Pt2ThGe2 (P4/nmm); r2SCAN meta-GGA; formation energy per atom -0.99 eV/atom
Ga2BiI (P-6m2); PET-OMAD-S (machine-learned potential) (remark: doubtful: it includes the strain energy of another functional's geometry); formation energy per atom 0.00 eV/atom
Ge3N4 (I-43d); DFT (PBE); formation energy per atom 0.03 eV/atom; vs measured: Ge3N4 (phase not stated): formation enthalpy = -63 kJ/mol
Sn2ZrSiO8 (Cmm2); r2SCAN meta-GGA (remark: doubtful: it includes the strain energy of another functional's geometry); formation energy per atom -2.54 eV/atom
Nb5HfC5 (Cm); DFT (PBEsol); formation energy per atom -0.78 eV/atom
Ru4Ge3Si (R3); PET-OMat-S (machine-learned potential); formation energy per atom -0.33 eV/atom
thortveitite-type Cd2As2O7 (C2/m); PW91 (remark: doubtful: it includes the strain energy of another functional's geometry); formation energy per atom -1.29 eV/atom
In3PAsSb (P3m1); DFT (PBEsol); formation energy per atom -0.12 eV/atom
Al2ScN3 (P3m1); DFT (PBEsol); formation energy per atom -1.48 eV/atom
CoMnHf (Imma); SevenNet-0 (machine-learned potential) (remark: not the ground state); formation energy per atom -0.32 eV/atom
TaNbC2 (P-6m2); DFT (PBEsol) (remark: doubtful: it includes the strain energy of another functional's geometry); formation energy per atom -0.48 eV/atom
211 MAX phase AlZr2C; DFT (PBE); formation energy per atom -0.71 eV/atom
GaInSb2 (P4/mmm); SevenNet-0 (machine-learned potential); formation energy per atom 0.07 eV/atom
CdPbSe2 (P-6m2); MACE-MPA-0 (machine-learned potential) (remark: doubtful: it includes the strain energy of another functional's geometry); formation energy per atom -0.38 eV/atom
CuZnSi2 (Pmn2_1); DFT-LDA (remark: doubtful: it includes the strain energy of another functional's geometry); formation energy per atom 0.23 eV/atom
Co2CaB2O6 (I4cm); PBE+U; formation energy per atom -2.37 eV/atom
InGe (F-43m); DFT (PBE); formation energy per atom 0.27 eV/atom
Zr2SrBaO6 (P4/mmm); LAK (remark: doubtful: it includes the strain energy of another functional's geometry); formation energy per atom -3.63 eV/atom
AlBiSe3 (R-3c); AM05 (remark: doubtful: it includes the strain energy of another functional's geometry); formation energy per atom -0.44 eV/atom
MnRuP (Pnma); DFT (PBE); formation energy per atom -0.48 eV/atom
In16Pt3Rh4Eu2 (Cmmm); PBE+U; formation energy per atom -0.40 eV/atom
AlZn2Gd (R-3m); PBE+U; formation energy per atom -0.32 eV/atom
CdNaSb (P4/nmm); vdW-DF-cx; formation energy per atom -0.32 eV/atom
IrCo2RuSi8 (Pmmm); MACE-MPA-0 (machine-learned potential); formation energy per atom -0.43 eV/atom
Al3NSb2 (P3m1); DFT-LDA; formation energy per atom -0.08 eV/atom
Cu2InAlO4 (P2/m); DFT-LDA; formation energy per atom -1.75 eV/atom
Ga4As3P (P-43m); DFT (PBEsol); formation energy per atom -0.32 eV/atom
tetragonal CaSi2; DFT-LDA; formation energy per atom -0.46 eV/atom; vs measured: CaSi2 (C12, R-3m): formation enthalpy = -151 kJ/mol, or -0.522 eV/atom (298 K)
CuCrSeTe (P3m1); DFT-LDA (remark: doubtful: it includes the strain energy of another functional's geometry); formation energy per atom -0.03 eV/atom
B2Al5P2As5 (R3m); PBE+D3; formation energy per atom -0.25 eV/atom
TiTa (P4/mmm); TPSS; formation energy per atom 0.13 eV/atom
In2Ga2P2SbAs (P1); DFT (PBEsol); formation energy per atom -0.19 eV/atom